Simulation summary

Task: estimate the r2SCAN+rVV10 result for a freestanding (112)-oriented tetragonal ZrO2 (P42/nmc) thin film with a thickness of 4 cation layers (indexed with a = 3.6 Å, b = 3.6 Å, c = 5.2 Å, no adsorbates) (remark: not checked against measurements; the film left that phase as it relaxed, and what it became depends on the search).
Answer: spacing between cation layers 1 and 2 (counted from the surface, mean of both faces) 1.163 Å and spacing between cation layers 2 and 3 (counted from the surface, mean of both faces) 2.582 Å

Q: What does r2SCAN+rVV10 give for a free-standing HfO2 slab (parent phase: polar orthorhombic Pca21, orientation: (001), cation layers: 6) (polar axis c, with 1 × (3 O replaced by 2 N) on each face per 26 Å² cell, faces named by its polarization as cut) (remark: not checked against measurements; the film left that phase as it relaxed, and what it became depends on the search)?
A: The spacing between cation layers 1 and 2 (counted from the polarization's positive face) is 2.421 Å, the spacing between cation layers 2 and 3 (counted from the polarization's positive face) is 2.598 Å, the spacing between cation layers 3 and 4 (counted from the polarization's positive face) is 2.615 Å, the spacing between cation layers 4 and 5 (counted from the polarization's positive face) is 2.588 Å and the spacing between cation layers 5 and 6 (counted from the polarization's positive face) is 2.237 Å.

Task: estimate the r2SCAN+rVV10 result for a free-standing Hf0.5Zr0.5O2 slab (parent phase: monoclinic P21/c, orientation: (-101), cation layers: 10) (interleaved Hf and Zr atomic planes, adsorbate-free) (remark: not checked against measurements).
Answer: spacing between cation layers 1 and 2 (counted from the surface, mean of both faces) 1.788 Å, spacing between cation layers 2 and 3 (counted from the surface, mean of both faces) 1.938 Å, spacing between cation layers 3 and 4 (counted from the surface, mean of both faces) 1.998 Å, spacing between cation layers 4 and 5 (counted from the surface, mean of both faces) 1.956 Å and spacing between cation layers 5 and 6 (counted from the surface, mean of both faces) 1.972 Å